Simulation summary

formula	system	functional	remark	shortest adsorbate-to-substrate I–Rh bond distance [Å]
Si-terminated MnP-type RhSi(011) (axes b < a < c) precovered with 10.1 F per nm² with adsorbed atomic I	slab cell with a surface area of 1.58 nm²	rev-vdW-DF2	the surface itself rearranges; an adsorbed state may be short-lived; the layer has a lower arrangement that the search missed; may include a further rebuilding of the surface	2.67